compound	space group	case	theory	remark	result	observed
Au<sub>4</sub>Ag (001) surface	#12	t<sub>film</sub> = 12.3 Å	PBEsol	-	electronic DOS in a window of about ±0.2 eV centered on the Fermi energy 0.292 states/eV per atom	-
ordered Cd<sub>0.5</sub>Hg<sub>0.5</sub>Te	#115	-	AM05	-	calculated band gap 0.00 eV	-
theta-Al<sub>2</sub>O<sub>3</sub>	#12	-	LDA	doubtful: it includes the strain energy of another functional's geometry	ΔE<sub>f</sub> -3.32 eV atom⁻¹	Al2O3 (rhombohedral, R-3c): formation enthalpy = -1675.7 kJ/mol (298 K)
B1 BaTe (110) surface	-	t<sub>film</sub> = 12.3 Å	HSE06	-	valence band maximum below the vacuum level 4.30 eV	BaTe (cubic, Fm-3m): ionisation energy = 4.8 eV (298 K, photoelectric threshold)
ordered GaSb<sub>0.25</sub>As<sub>0.75</sub>	#215	S substituting for As, x_S = 16.7%	PBEsol	-	unit-cell parameter a 5.808 Å; change in cell volume per atom 0.442 %	-
Sc<sub>2</sub>InN<sub>3</sub> (110) surface	#139	t<sub>film</sub> = 6.9 Å	PBE	-	specific surface energy 0.97 J m⁻²	-
NiAgCu2	P-3m1	(10-10) surface, 6.9 Å film	MACE-MPA-0 (machine-learned potential)	-	specific surface energy 0.98 J m⁻²	-
TaAs	-	(100) thin film, roughly 9 Å in thickness, outermost As sites occupied by Ge	PBE	-	work function Φ 4.63 eV	-
MgSiN<sub>2</sub>	#160	-	PBE	-	unit-cell parameter a 3.098 Å; c lattice constant 15.98 Å	-
calcite-type InBO3	R-3c	neutral In vacancy, 40-atom cell	r2SCAN	-	M<sub>tot</sub> per cell 2.999 Bohr magnetons; maximum site-projected spin moment 0.292 Bohr magnetons	-
TaTe<sub>2</sub>	#166	two-dimensional (2D) nanosheet, 2L	PBE+D3(BJ)	-	electronic DOS in a window of about ±0.2 eV centered on the Fermi energy 0.617 states/eV per atom	-
ordered W<sub>0.25</sub>Mo<sub>0.75</sub>S<sub>0.75</sub>Se<sub>1.25</sub>	#156	As substituting for Se (site 3 of 5), x_As = 20%	PBE+D3(BJ)	-	unit-cell parameter a 3.210 Å; c lattice constant 24.87 Å; doped-site bond distance d<sub>avg</sub>, averaged over the 3 nearest neighbours 2.572 Å; change in cell volume per atom -1.494 %	-
VAl	P4/mmm	(110) surface, 11.3 Å film	PBEsol	doubtful: it includes the strain energy of another functional's geometry	specific surface energy 2.01 J m⁻²	-
Ni<sub>3</sub>S<sub>4</sub>	#227	neutral S vacancy, supercell of 28 atoms	SCAN	-	electronic DOS in a window of about ±0.4 eV centered on the Fermi energy 0.515 states/eV per atom	-
Ca<sub>6</sub>SiCO<sub>2</sub>	#225	-	PBE	-	volume per atom 19.8 Å3/atom	-
LiAg<sub>2</sub>Cd	#225	neutral Li-on-Cd antisite defect, supercell of 32 atoms	PBE	-	electronic DOS in a window of about ±0.4 eV centered on the Fermi energy 0.311 states/eV per atom	-